Calculated properties

bare (0001) face of ruthenium, reaction Hf(NMe2)4 → Hf(NMe2)3* + NMe2* (Hf(NMe2)4 = tetrakis(dimethylamido)hafnium) at a full inhibitor layer of 1-octanethiol (bound by OctSH → C8H17S* + ½ H2; 5.7 per nm²), 1.57 nm² supercell, gas pressure 10 Pa
functional: transition-state theory on optB88-vdW//r2SCAN+rVV10
remark: not checked against measurements; from a constrained structure, not a true saddle; with estimated vibrations
log10 of the rate constant from the adsorbed state in s⁻¹ at 250 °C: -91.7

non-crystalline HfO<sub>2</sub> with 6.7 surface OH groups per square nanometer, reaction Hf(NMe2)4 → HfC8H24N4(H)* (in which the surface's O-H bond parts, with what it took from the surface in brackets; Hf(NMe2)4 = tetrakis(dimethylamido)hafnium) at a full inhibitor layer of HCOOH (bound by HCOOH + OH* → CHO2* + H2O; 6.7 per nm²), less one molecule per cell,, 1.19 nm² supercell, gas pressure 10 Pa
functional: transition-state theory on optB88-vdW//r2SCAN+rVV10
remark: not checked against measurements; an unconfirmed saddle; one patch of a glass that a learned potential made; with estimated vibrations
log10 of the rate constant from the adsorbed state in s⁻¹ at 250 °C: 4.9

bare W(110), reaction [C4H9S]* + Hf(MeCp)2Me2 → Me* + [C4H9S]Hf(MeCp)2Me (Hf(MeCp)2Me2 = dimethylbis(methylcyclopentadienyl)hafnium) at a full inhibitor layer of butanethiol (bound by BuSH → C4H9S* + ½ H2; 6.1 per nm²), less one molecule per cell,, 1.48 nm² cell, gas at 10 Pa
functional: transition-state theory on optB88-vdW//r2SCAN+rVV10
remark: not checked against measurements; from a constrained structure, not a true saddle; the reference layer relaxed to a lower form; with estimated vibrations
log10 of the rate constant from the adsorbed state in s⁻¹ at 250 °C: -43.4

amorphous SiO<sub>2</sub> with 4.1 OH per nm² after the reaction O-H* + CoCp(CO)2 → O-Co(CO)<sub>2</sub>* + CpH, reaction Co(CO)2* + H2 → CoH(CO)2* + H* (with that H on an atom that held the fragment), 1.45 nm² supercell, gas pressure 10 Pa
functional: transition-state theory on HSE06-D3(BJ)//r2SCAN+rVV10
remark: not checked against measurements; a higher saddle may lie on the way; a lower path may exist; one patch of a glass that a learned potential made; other bonds change too; the precursor's own reaction is doubtful; the slab has a lower form; with estimated vibrations
log10 of the rate constant from the adsorbed state in s⁻¹ at 250 °C: 4.2

bare (111) face of copper, reaction HfCp(NMe2)3 → Hf(C5H5)(NMe2)2* + NMe2* (HfCp(NMe2)3 = (cyclopentadienyl)tris(dimethylamido)hafnium) at a full inhibitor layer of octylphosphonic acid (bound by OctPO3H2 → PC8H18O3* + ½ H2; 5.4 per nm²), less one molecule per cell,, 1.48 nm² supercell, gas pressure 10 Pa
functional: transition-state theory on rev-vdW-DF2//r2SCAN+rVV10
remark: not checked against measurements; a surface atom is drawn up, over an unknown barrier; from a constrained structure, not a true saddle; the inhibitors move aside, over an unknown barrier; the reference layer relaxed to a lower form; with estimated vibrations
log10 of the rate constant from the adsorbed state in s⁻¹ at 250 °C: -37.5